[r2SCAN+rVV10] MgC2 in P42/mnm, Co substituting for Mg, 1 in 16: energy of substitution = 2.36 eV
[revTPSS] Li₂BaSiSSe₃ in Cm, Sb on the Se site (SbSe) (site 1 of 2), 1 in 12 (remark: doubtful: it includes the strain energy of another functional's geometry): energy of substitution = 2.93 eV
[r2SCAN+SOC] La₈Sn₅P in I4̄, Pb on the Sn site (PbSn) (site 1 of 2), 1 in 10: energy of substitution = 0.13 eV
[PBEsol] bismuth oxyselenide in I4/mmm, S on the Se site (SSe), 1 in 5: energy of substitution = 0.04 eV
[r2SCAN] copper aluminate in I4₁/amd, C on the Al site (CAl), 1 in 8 (remark: doubtful: it includes the strain energy of another functional's geometry): energy of substitution = 6.95 eV
[SevenNet-l3i5 (machine-learned potential)] La₂TaIr₃Si₄ in P4̄m2, W on the Ta site (WTa), 1 in 4: energy of substitution = 0.21 eV
[HSE06] Ba₂La₂ZnW₂O₁₂ in R3̄, Nb on the W site (NbW), 1 in 4 (remark: doubtful: it includes the strain energy of another functional's geometry): energy of substitution = 0.75 eV
[AM05] Ga7N2P2As3 in P1, C substituting for N (site 2 of 2), 1 in 4 (remark: doubtful: it includes the strain energy of another functional's geometry): energy of substitution = 2.01 eV
[LDA] Ta₂RuSi₂ in C2/m, Al on the Si site (AlSi), 1 in 12 (remark: doubtful: it includes the strain energy of another functional's geometry): energy of substitution = 1.03 eV
[r2SCAN] GeGa2O4 in Ama2, F substituting for O (site 1 of 3), 1 in 24: energy of substitution = 1.41 eV
[HSE06] SrIr2Zn in R-3m, Fe substituting for Ir, 1 in 16 (remark: doubtful: it includes the strain energy of another functional's geometry): energy of substitution = 0.04 eV
[r2SCAN] CaCu₂Si in P6₃/mmc, Pt on the Cu site (PtCu), 1 in 16: energy of substitution = -1.24 eV